Simulation summary

At the r2SCAN ΔSCF on r2SCAN+rVV10 geometries level, a surface Ir atom (bonded to 9 Ir, and to Hf of the adsorbate; level with the adsorbate-free surface's top heavy atom; one of 2 alike) beside intact adsorbed Hf(NMe2)4 on clean Ir(111) (coverage 0.98 per nm²) (remark: its lab check passed, but had no case like this) shows an Ir 4f7/2 core-level binding energy relative to E_F (calibrated against one experimental peak) of 60.25 eV, a XPS chemical shift of Ir 4f7/2 from the substrate component of -0.56 eV, an initial-state part of BE(Ir 4f7/2) − BE(substrate Ir 4f7/2) of -0.64 eV and a core-hole screening contribution to the Ir 4f7/2 BE shift relative to the substrate signal of 0.08 eV.